Simulation summary

At the harmonic transition-state theory on RPBE//rev-vdW-DF2 level, the surface reaction SiH3SiH2SiH2(a) → SiH3SiH2(a) + SiH2(a) on ZrSi2(021) terminated by Si (cell with c < a < b) shows a log10 k_fwd (s⁻¹) at 200 °C of 6.8, a log10 k_fwd (s⁻¹) at 300 °C of 7.8, a log10 k_fwd (s⁻¹) at 400 °C of 8.6 and a base-10 logarithm of the per-site reverse rate constant in s⁻¹ at 300 °C and unit coverages of 4.3.
At the harmonic transition-state theory on r²SCAN+rVV10//rev-vdW-DF2 level, the reaction RhCl(PF3)2* + AlH3* → Rh(PF3)2* + AlH3Cl* on Rh(111) (remark: the same calculation in rev-vdW-DF2 missed its lab check on barriers; the slab's lower magnetic state isn't used) shows a 200 °C forward rate constant per site at unit coverages, log10(k/s⁻¹) of 7.3, a 300 °C forward rate constant per site at unit coverages, log10(k/s⁻¹) of 8.2, a 400 °C forward rate constant per site at unit coverages, log10(k/s⁻¹) of 8.8 and a base-10 logarithm of the per-site reverse rate constant in s⁻¹ at 300 °C and unit coverages of 1.9.
At the harmonic transition-state theory on optB88-vdW//rev-vdW-DF2 level, the surface reaction NH* + O* → OH* + N* on the Si-terminated tetragonal MoSi2(112) surface (remark: the same calculation in rev-vdW-DF2 missed its lab check on barriers) shows a 200 °C forward rate constant per site at unit coverages, log10(k/s⁻¹) of 6.6, a 300 °C forward rate constant per site at unit coverages, log10(k/s⁻¹) of 7.8 and a 400 °C forward rate constant per site at unit coverages, log10(k/s⁻¹) of 8.6.
According to harmonic transition-state theory on RPBE//rev-vdW-DF2, the reaction CCHCHCCHCC* → CHCCHCC* + CHC* on Mo(110) has a log10 k_fwd (s⁻¹) at 200 °C of 2.5, a log10 k_fwd (s⁻¹) at 300 °C of 4.3, a log10 k_fwd (s⁻¹) at 400 °C of 5.6 and a base-10 logarithm of the per-site reverse rate constant in s⁻¹ at 300 °C and unit coverages of -2.3.
At the harmonic transition-state theory on r²SCAN+rVV10//rev-vdW-DF2 level, CH2CC(O)CHCCC* → CHCC(O)CHCCC* + H* on Ir(211) (remark: the same calculation in rev-vdW-DF2 missed its lab check on barriers) shows a log10 k_fwd (s⁻¹) at 200 °C of 5.6, a log10 k_fwd (s⁻¹) at 300 °C of 7.0, a log10 k_fwd (s⁻¹) at 400 °C of 7.9 and a base-10 logarithm of the per-site reverse rate constant in s⁻¹ at 300 °C and unit coverages of 3.7.
According to harmonic transition-state theory on optB88-vdW//rev-vdW-DF2, the reaction SiHCl* → SiH* + Cl* on Ru/Si-terminated CsCl-type RuSi(110) (remark: the same calculation in rev-vdW-DF2 missed its lab check on barriers; the saddle has no imaginary mode on a rigid slab) has a log10 k_fwd (s⁻¹) at 200 °C of 6.2, a log10 k_fwd (s⁻¹) at 300 °C of 7.3, a log10 k_fwd (s⁻¹) at 400 °C of 8.1 and a base-10 logarithm of the per-site reverse rate constant in s⁻¹ at 300 °C and unit coverages of 12.3.
At the harmonic transition-state theory on r²SCAN+rVV10//rev-vdW-DF2 level, *SiBrCH3 → *SiCH3 + *Br on Mo3Si(110) (Si-terminated) (remark: the same calculation in rev-vdW-DF2 missed its lab check on barriers) shows a log10 k_fwd (s⁻¹) at 200 °C of 10.5, a log10 k_fwd (s⁻¹) at 300 °C of 11.0, a log10 k_fwd (s⁻¹) at 400 °C of 11.3 and a base-10 logarithm of the per-site reverse rate constant in s⁻¹ at 300 °C and unit coverages of 9.3.
At the harmonic transition-state theory on RPBE//rev-vdW-DF2 level, WOBr* → WO* + Br* on W(110) shows a log10 k_fwd (s⁻¹) at 200 °C of 5.9, a log10 k_fwd (s⁻¹) at 300 °C of 7.0, a log10 k_fwd (s⁻¹) at 400 °C of 7.9 and a base-10 logarithm of the per-site reverse rate constant in s⁻¹ at 300 °C and unit coverages of 12.0.